At the vdW-DF2 level, orthorhombic ordered In0.5Ga0.5Se [Pmm2] shows a cell volume per atom of 31.1 A^3/atom. According to MACE-MPA-0 (machine-learned potential), Ti12C3ON2 [Cmm2] has a cell volume per atom of 12.6 A^3/atom. According to rVV10, monoclinic TaNbVWTe8 [Cm] has a cell volume per atom of 27.3 A^3/atom. According to PET-MAD-S 1.6 (machine-learned potential), tetragonal CaRhP [I41md] has a cell volume per atom of 19.2 A^3/atom.